First-principles data

formula  space group  theory  remark  result
MgTiCu4In2  P4/mmm  DFT (r2SCAN)  -  average Bader volume per Mg atom 5.8 Å3; average Bader volume per Ti atom 11.0 Å3; average Bader volume per Cu atom 16.6 Å3; average Bader volume per In atom 19.5 Å3
strontium manganese zirconium nitride (SrMnZr$_{2}$N$_{4}$)  Cmcm  DFT (r2SCAN)  -  average net Bader charge per Sr atom 1.46 e; average net Bader charge per Mn atom 1.15 e; average net Bader charge per Zr atom 2.26 e; average net Bader charge per N atom -1.78 e
PuBr$_{2}$Cl$_{6}$  C2/c  r2SCAN+rVV10  -  E_above_hull 62 meV per atom; cohesive energy per atom 2.81 eV/atom; ρ 3.63 g/cm3; ΔE$_{f}$ with SOC -1.208 eV/atom
Cs2TeBr4Cl2  I4/mmm  r2SCAN+rVV10  -  in-plane electron effective mass m*$_{ab}$ 0.42 m_e; electron effective mass along c 0.77 m_e
monoclinic Na$_{3}$YCl$_{6}$  -  r2SCAN+rVV10  -  energy separation ΔE to the next valence band 0.00 eV
C10H12N2O6S2  P21/c  r2SCAN+rVV10  -  atomic volume 9.0 Å³ per atom
C2H12N6O6S2Zn  Fdd2  r2SCAN+rVV10  -  bulk elastic modulus 31 GPa
TlHgBr2F  P21/m  r2SCAN+rVV10  -  atomic volume 28.1 Å³ per atom
Ca-Y-Pt compound CaYPt  Pnma  DFT (r2SCAN)  -  elastic stiffness constant C$_{11}$ 76.0 GPa; elastic stiffness constant C$_{12}$ 44.8 GPa; elastic stiffness constant C$_{13}$ 45.3 GPa; elastic stiffness constant C$_{22}$ 79.2 GPa; elastic stiffness constant C$_{23}$ 59.2 GPa; elastic stiffness constant C$_{33}$ 98.5 GPa
Ba$_{3}$BiTe$_{2}$O$_{9}$  P$\bar{3}$m1  DFT (r2SCAN)  -  density of electronic states at ε$_{F}$ 0.10 per eV per atom
Hf2PdAl  P4/nmm  DFT (r2SCAN)  -  distance between the nearest hafnium and palladium atoms 2.75 Å; distance between the nearest palladium and aluminum atoms 2.78 Å; Hf–Hf nearest-neighbor distance 3.06 Å
calcium iridium cadmium nitride (Ca$_{2}$IrCdN)  P4/mmm  DFT (r2SCAN)  -  Re ε$_{r}$ at 633 nm wavelength -7.8; imaginary permittivity ε″ at 633 nm 12
Rb2Pb2Te2S  C2/m  r2SCAN+rVV10  -  average Bader volume per Rb atom 31.1 Å3; average Bader volume per Pb atom 34.4 Å3; average Bader volume per Te atom 55.4 Å3; average Bader volume per S atom 37.6 Å3
Ba$_{2}$Be$_{2}$O(BO$_{3}$)$_{2}$  P$\bar{6}$c2  DFT (r2SCAN)  -  enthalpy of formation -2.99 eV/atom
BaCa7  Immm  DFT (r2SCAN)  -  atomic volume 46.5 Å³ per atom
CaMn$_{3}$(CO$_{3}$)$_{4}$  R32  r2SCAN+U  -  3d-projected electron count per Mn site in the occupied bands 5.2; manganese 3d band centre (filled states only, valence band top at zero) -2.32 eV; 2p-projected electron count per C site in the occupied bands 1.4; carbon 2p band centre (filled states only, valence band top at zero) -7.37 eV; 2p-projected electron count per O site in the occupied bands 4.9; oxygen 2p band centre (filled states only, valence band top at zero) -4.55 eV
In$_{2}$CrCl$_{2}$F$_{2}$  P$\bar{1}$  r2SCAN+U+rVV10  -  magnetic moment per atom 0.00 μ_B/atom
Fe-Ga compound Fe$_{3}$Ga  Pm$\bar{3}$n  DFT (r2SCAN)  -  enthalpy of formation -0.05 eV/atom
palladium bismuth arsenide (Pd$_{7}$BiAs$_{2}$)  I4/mmm  DFT (r2SCAN)  elastically unstable  elastic stiffness constant C$_{11}$ 191 GPa; elastic stiffness constant C$_{12}$ 124 GPa; elastic stiffness constant C$_{13}$ 116 GPa; elastic stiffness constant C$_{33}$ 189 GPa; elastic stiffness constant C$_{44}$ 44.7 GPa; elastic stiffness constant C$_{66}$ -8.3 GPa
TaNb6Pd  I4/mmm  DFT (r2SCAN)  -  Re ε$_{r}$ at 633 nm wavelength -14; imaginary permittivity ε″ at 633 nm 29
KLaS4  P4/nbm  r2SCAN+rVV10  -  modulus of the lanthanum nuclear quadrupole coupling e²Qq/h 9.22 MHz; highest La NQR frequency 1.98 MHz; S-site V$_{zz}$ 25.8 ×10²¹ V/m²; η$_{Q}$(S) 0.03; modulus of the sulfur nuclear quadrupole coupling e²Qq/h 43.3 MHz; highest S NQR frequency 21.7 MHz
Ca-Pd-Ag compound Ca$_{4}$Pd$_{3}$Ag$_{2}$  C2/m  DFT (r2SCAN)  -  unscreened free-electron (Drude) plasma energy 4.17 eV; smallest principal Drude plasma energy ħω_p 3.83 eV; lowest plasmon energy ħω_pl 8.91 eV; plasmonic figure of merit −ε′/ε″ at 633 nm 0.65; solar absorptivity of the opaque material 39 %; VLT (10 nm film) 43 %
Ba-Ni compound BaNi$_{3}$  P6$_{3}$/mmc  DFT (r2SCAN)  metallic, and in good metals electrons carry most of the heat  B/G 2.47; longitudinal wave velocity 4.28 km/s; shear wave velocity 2.19 km/s; Debye velocity 2.46 km/s; Debye temperature (Θ$_{D}$) 273 K; amorphous limit of the lattice thermal conductivity 0.67 W/(m K)
Pt-Ag-Au compound PtAg$_{4}$Au$_{3}$  C2/m  DFT (r2SCAN)  -  atomic volume 17.0 Å³ per atom